Calculated properties

With r2SCAN+rVV10, we obtain for a surface N atom (bonded to 3 Al, and to Si of the adsorbate; 0.2 Å above the adsorbate-free surface's top heavy atom) beside reacted SiMe4 (split into C3H9Si (on Al and N) and CH3 (on Al)) on clean (10$\bar{1}$0)-oriented AlN surface (surface coverage 1.08 nm⁻²) (remark: other products may be lower) a shortest N–Al bond of 1.93 Å, a largest bond length d(N–Al) of 1.99 Å and a surface–adsorbate N–Si bond length of 1.76 Å.